ωB97M-V/C-PCM//B3LYP-D4 with no outer waters gives the aqueous redox couple [TiOCl₃(H₂O)₂]⁻/[TiCl₃(OH)(H₂O)₂]⁻, written as [TiOCl₃(H₂O)₂]⁻ + H⁺ + e⁻ ⇌ [TiCl₃(OH)(H₂O)₂]⁻ (remark: the same calculation in ωB97M-V/SMD missed its lab check) a standard reduction potential vs SHE of 0.24 V.
PBE0-D3(BJ)/SMD//B3LYP-D4 with 12 explicit outer waters gives the aqueous half-reaction [Ce(C5H7O2)(H2O)6]³⁺ + e⁻ ⇌ [Ce(C5H7O2)(H2O)6]²⁺ (ligand, in any protonation state: acetylacetonate) (remark: the method's mean absolute error on like measurements is 0.19 V) a standard reduction potential vs SHE of 1.71 V.
LC-ωPBE-D3(BJ)/SMD//B3LYP-D4 with no outer waters and a literature proton hydration energy predicts that the half-cell reaction [Fe(C₃H₄N₂)(H₂O)₅]³⁺(aq) + e⁻ ⇌ [Fe(C₃H₄N₂)(H₂O)₅]²⁺(aq) (ligand, in any protonation state: pyrazole) (remark: the same calculation in ωB97M-V/SMD missed its lab check; the method's mean absolute error on like measurements is 0.44 V) has a standard reduction potential vs SHE of 1.84 V.
ωB97M-V/SMD//B3LYP-D4 with 12 explicit outer waters predicts that the aqueous redox couple [MoO₃F(H₂O)₂]⁻/[MoOF(OH)₃(H₂O)]⁻, written as [MoO₃F(H₂O)₂]⁻ + H⁺ + e⁻ ⇌ [MoOF(OH)₃(H₂O)]⁻ (remark: the method's mean absolute error on like measurements is 0.19 V) has a standard reduction potential vs SHE of 0.26 V.
r2SCAN-D4/SMD//B3LYP-D4 with 12 explicit outer waters predicts that the aqueous half-reaction [Ni(NH3)4(H2O)2]³⁺ + e⁻ ⇌ [Ni(NH3)4(H2O)2]²⁺ (remark: the method's mean absolute error on like measurements is 0.30 V) has a standard reduction potential vs SHE of 1.11 V.
ωB97M-V/SMD//B3LYP-D4 with no outer waters and a literature proton hydration energy gives the half-reaction [PtCl₂(OH)₂(H₂O)₂](aq) + 2 e⁻ ⇌ [PtCl₂(OH)₂]²⁻(aq) + 2 H₂O (remark: this method missed its lab check; the method's mean absolute error on like measurements is 0.49 V) a standard reduction potential vs SHE of 0.86 V.
r2SCAN-D4/SMD//B3LYP-D4 with no outer waters and a literature proton hydration energy predicts that the [Cu(CH₅N)(H₂O)₅]²⁺/[Cu(CH₅N)(H₂O)₃]⁺ + 2 H₂O couple in water (ligand, in any protonation state: methylamine) (remark: the same calculation in ωB97M-V/SMD missed its lab check; the method's mean absolute error on like measurements is 0.26 V) has a standard reduction potential vs SHE of 0.26 V.
ωB97M-V/SMD//B3LYP-D4 with 12 explicit outer waters predicts that the aqueous half-reaction [WF5(H2O)] + e⁻ ⇌ [WF5(H2O)]⁻ (remark: the method's mean absolute error on like measurements is 0.19 V; a species often fell apart among outer waters) has a standard reduction potential vs SHE of -0.01 V.
ωB97M-V/SMD//B3LYP-D4 with no outer waters and a literature proton hydration energy gives the aqueous half-reaction [TiF₂(H₂O)₄]²⁺ + e⁻ ⇌ [TiF₂(H₂O)₄]⁺ (remark: this method missed its lab check; the method's mean absolute error on like measurements is 0.49 V) a standard reduction potential vs SHE of 1.25 V.
ωB97M-V/SMD//B3LYP-D4 with no outer waters gives the aqueous half-reaction [TiOF3(OH)]²⁻ + H⁺ + e⁻ ⇌ [TiF3(OH)2]²⁻ (remark: this method missed its lab check; the method's mean absolute error on like measurements is 0.49 V) a standard reduction potential vs SHE of -0.64 V.
LC-ωPBE-D3(BJ)/SMD//B3LYP-D4 with no outer waters and a literature proton hydration energy gives the half-cell reaction [Ni(NH₃)₆]³⁺(aq) + e⁻ ⇌ [Ni(NH₃)₆]²⁺(aq) (remark: the same calculation in ωB97M-V/SMD missed its lab check; the method's mean absolute error on like measurements is 0.44 V) a standard reduction potential vs SHE of 1.51 V.
PBE0-D3(BJ)/SMD//B3LYP-D4 with 12 explicit outer waters gives the reduction half-reaction of [Cu(C₃H₆NO₂)(H₂O)₄]⁺ in aqueous solution, [Cu(C₃H₆NO₂)(H₂O)₄]⁺ + e⁻ → [Cu(C₃H₆NO₂)(H₂O)] + 3 H₂O (ligand, in any protonation state: β-alaninate) (remark: the method's mean absolute error on like measurements is 0.19 V) a standard reduction potential vs SHE of 0.15 V.
ωB97M-V/SMD//B3LYP-D4 with no outer waters and a literature proton hydration energy predicts that the aqueous half-reaction [WO2F3(OH)]²⁻ + e⁻ ⇌ [WO2F3(OH)]³⁻ (remark: this method missed its lab check; the method's mean absolute error on like measurements is 0.49 V) has a standard reduction potential vs SHE of -1.96 V.
ωB97M-V/C-PCM//B3LYP-D4 with no outer waters gives the half-cell reaction [TiF₃(OH)₂]⁻(aq) + H₂O + H⁺(aq) + e⁻ ⇌ [TiF₃(OH)(H₂O)₂]⁻(aq) in water (remark: the same calculation in ωB97M-V/SMD missed its lab check) a standard reduction potential vs SHE of -0.44 V.
ωB97M-V/C-PCM//B3LYP-D4 with no outer waters and a literature proton hydration energy gives the aqueous half-reaction [Cu(C6H4O2)2]²⁻ + e⁻ ⇌ [Cu(C6H4O2)2]³⁻ (ligand, in any protonation state: catecholate) (remark: the same calculation in ωB97M-V/SMD missed its lab check) a standard reduction potential vs SHE of -1.68 V.
ωB97M-V/SMD//B3LYP-D4 with 12 explicit outer waters predicts that the [WOF₅]⁻/[WOF₅]²⁻ redox couple in water (remark: the method's mean absolute error on like measurements is 0.19 V) has a standard reduction potential vs SHE of -0.05 V.